| Compound | Case | Functional | Remark | Result |
|---|---|---|---|---|
| Ti(CH3)Cl3(ads) → TiCl3(ads) + CH3(ads) on Al3Ti(110) (Al termination, H precoverage 17.1 nm⁻²) | slab cell with a surface area of 1.4 nm² | harmonic transition-state theory on optB88-vdW//rev-vdW-DF2 | the same calculation in rev-vdW-DF2 missed its lab check on clean surfaces' barriers; the saddle has no imaginary mode on a rigid slab; the layer rearranges into a higher form than its reference, and a lower one may exist; the search may have missed a lower arrangement of the layer; any barrier to entering the layer is left out; may be too fast, as any rise to the separated fragments isn't counted | log10 of the reaction probability per collision from the gas (300 °C, if the layer doesn't block it) 0.0 |
| reaction Ru(chd)(CO)3* → Ru(chd)(CO)2* + CO* on Al-terminated RuAl(100) precovered with 14.9 Al per nm² | 1.61 nm² cell, chd: 1,3-cyclohexadiene | harmonic transition-state theory on r2SCAN+rVV10//rev-vdW-DF2 | the same calculation in rev-vdW-DF2 missed its lab check on clean surfaces' barriers; the saddle has no imaginary mode on a rigid slab; the layer is metastable; may be too fast, as any rise to the separated fragments isn't counted | log10 of the reaction probability per collision from the gas (300 °C) 0.0 |
| the reaction NH3* → NH2* + H* on Ru(10-15) precovered with 1.2 dmpd per nm² | 1.69 nm² cell, dmpd: 2,4-dimethylpentadienyl | harmonic transition-state theory on optB88-vdW//rev-vdW-DF2 | the same calculation in rev-vdW-DF2 missed its lab check on clean surfaces' barriers; any barrier to entering the layer is left out | log10 of the reaction probability per collision from the gas (300 °C, if the layer doesn't block it) -0.3 |
| HCOOH* → HCOO* + H* on Cp-precovered Ir(211) (1.6 Cp/nm²) | slab cell with a surface area of 1.82 nm² | harmonic transition-state theory on RPBE//rev-vdW-DF2 | any barrier to entering the layer is left out | log10 of the reaction probability per collision from the gas (300 °C, if the layer doesn't block it) -1.0 |
| Ni(CH2CHCH2)(CH2CHCH)–H bond-breaking step Ni(CH2CHCH2)2* → Ni(CH2CHCH2)(CH2CHCH)* + H* on Si-terminated NiSi2(111) with 2.6 N(CH3)2 nm⁻² preadsorbed | slab cell with a surface area of 1.15 nm² | harmonic transition-state theory on RPBE//rev-vdW-DF2 | may be too fast, as any rise to the separated fragments isn't counted | log10 of the reaction probability per collision from the gas (300 °C, if the layer doesn't block it) -18.1 |
| Mo(PF3)6(a) → Mo(PF3)5(a) + PF3(a) on the molybdenum (110) surface | - | harmonic transition-state theory on RPBE//rev-vdW-DF2 | only an estimate, as no saddle converged; a reactant or product has no intact minimum; further bonds break past the saddle | log10 of the reaction probability per collision from the gas (300 °C) -28.0 |
| the reaction CH3CH(CH3)OH* → CH3CH(CH2)OH* + H* on Rh(111) precovered with 9.9 F per nm² | 1.01 nm² cell | harmonic transition-state theory on RPBE//rev-vdW-DF2 | any barrier to entering the layer is left out; may be too fast, as any rise to the separated fragments isn't counted | log10 of the reaction probability per collision from the gas (300 °C, if the layer doesn't block it) -11.9 |
| surface reaction SiH2Cl2_ad → SiHCl2_ad + H_ad on Si-terminated WSi2(112) (tetragonal phase) in the presence of 12.9 coadsorbed O per nm² | slab cell with a surface area of 1.24 nm² | harmonic transition-state theory on RPBE//rev-vdW-DF2 | the barrier may be too high, as the path starts above the reactants' lowest state; the surface itself rearranges; the layer rearranges into a higher form than its reference, and a lower one may exist; may include a further rebuilding of the surface | log10 of the reaction probability per collision from the gas (300 °C, if the layer doesn't block it) -25.5 |
| the reaction SiH3CH3* → CH3* + SiH3* on Si-terminated C54-TiSi2(111) precovered with 17.6 Ti per nm² | 1.36 nm² cell | harmonic transition-state theory on r2SCAN+rVV10//rev-vdW-DF2 | the same calculation in rev-vdW-DF2 missed its lab check on clean surfaces' barriers; the barrier may be far too high, as the path may not begin at the reactant's lowest pose; the program warned about an electronic state; the path may rise further; only an estimate, as no saddle converged; further bonds break past the saddle | log10 of the reaction probability per collision from the gas (300 °C) 0.0 |
| elementary step Ta(CH3)3Cl2* → Ta(CH3)3Cl* + Cl* on the Si termination of TaSi2(10-12) at 17.7 nm⁻² Ta precoverage | slab cell with a surface area of 1.53 nm² | harmonic transition-state theory on rev-vdW-DF2 | this method missed its lab check on clean surfaces' barriers; the layer has a lower arrangement that the search missed; the barrier may be far too high, as the path may not begin at the reactant's lowest pose; the surface itself rearranges; may be too fast, as any rise to the separated fragments isn't counted | log10 of the reaction probability per collision from the gas (300 °C) 0.0 |
| cleavage of Si3H8* into SiH3SiH2SiH2* and H* on CoSi(100) with Co/Si termination and 1.9 preadsorbed Cp per nm² | slab cell with a surface area of 1.56 nm² | harmonic transition-state theory on RPBE//rev-vdW-DF2 | - | log10 of the reaction probability per collision from the gas (300 °C, if the layer doesn't block it) 0.0 |
| reaction Ni(CH2CHCH2)(Cp)* → Ni(cyclo[CCHCHCHCH])(CH2CHCH2)* + H* on Ni/Si-terminated NiSi(111) precovered with 5.2 Cl per nm² | slab cell with a surface area of 1.16 nm² | harmonic transition-state theory on RPBE//rev-vdW-DF2 | the layer rearranges into a higher form than its reference, and a lower one may exist; the search may have missed a lower arrangement of the layer; may be too fast, as any rise to the separated fragments isn't counted | log10 of the reaction probability per collision from the gas (300 °C, if the layer doesn't block it) -22.0 |
| reaction Al(N(CH3)2)3* → Al(N(CH3)2)2* + N(CH3)2* on Al-terminated θ-CuAl2(001) precovered with 2.2 hfac per nm² | 1.83 nm² cell, hfac: hexafluoroacetylacetonate | harmonic transition-state theory on rev-vdW-DF2 | this method missed its lab check on clean surfaces' barriers; the layer has a lower arrangement that the search missed; the surface itself rearranges; the layer rearranges into a higher form than its reference, and a lower one may exist; the search may have missed a lower arrangement of the layer; may be too fast, as any rise to the separated fragments isn't counted | log10 of the reaction probability per collision from the gas (300 °C, if the layer doesn't block it) -12.8 |
| dissociation of adsorbed SiH2I2 into SiH2I* and I* on the Ru/Si-terminated (110) surface of CsCl-type RuSi at a Cl precoverage of 7.2 nm⁻² | slab cell with a surface area of 0.97 nm² | harmonic transition-state theory on rev-vdW-DF2 | this method missed its lab check on clean surfaces' barriers; the surface itself rearranges; any barrier to entering the layer is left out; only an estimate, as no saddle converged | log10 of the reaction probability per collision from the gas (300 °C, if the layer doesn't block it) -1.2 |
| reaction HCl* → Cl* + H* on Si-terminated NbSi2(10-12) precovered with 5.2 Cl per nm² | slab cell with a surface area of 1.53 nm² | harmonic transition-state theory on rev-vdW-DF2 | this method missed its lab check on clean surfaces' barriers; any barrier to entering the layer is left out | log10 of the reaction probability per collision from the gas (300 °C, if the layer doesn't block it) -1.4 |
| reaction Si2H6* → SiH3SiH2* + H* on Si-terminated IrSi(011) (axes b < a < c) precovered with 5.1 F per nm² | slab cell with a surface area of 1.57 nm² | harmonic transition-state theory on optB88-vdW//rev-vdW-DF2 | the same calculation in rev-vdW-DF2 missed its lab check on clean surfaces' barriers; any barrier to entering the layer is left out | log10 of the reaction probability per collision from the gas (300 °C, if the layer doesn't block it) 0.0 |
| reaction Co(acac)2* → Co(acac)* + acac* on Si-terminated CoSi2(111) precovered with 6.1 Co per nm² | 1.49 nm² cell, acac: acetylacetonate | harmonic transition-state theory on r2SCAN+rVV10//rev-vdW-DF2 | the same calculation in rev-vdW-DF2 missed its lab check on clean surfaces' barriers; the barrier may be too high, as the path starts above the reactants' lowest state; may include the slab's own magnetism; may be too fast, as any rise to the separated fragments isn't counted; may be bound too weakly, as this method favours another spin | log10 of the reaction probability per collision from the gas (300 °C) 0.0 |
| Al(CH3)2Cl(ads) → Al(CH3)Cl(ads) + CH3(ads) on Al3Ta(110) (Al termination, Ta precoverage 17.9 nm⁻²) | slab cell with a surface area of 1.4 nm² | harmonic transition-state theory on r2SCAN+rVV10//rev-vdW-DF2 | the same calculation in rev-vdW-DF2 missed its lab check on clean surfaces' barriers; no saddle, as the path falls straight to the products; may be too fast, as any rise to the separated fragments isn't counted; further bonds break past the saddle | log10 of the reaction probability per collision from the gas (300 °C) 0.0 |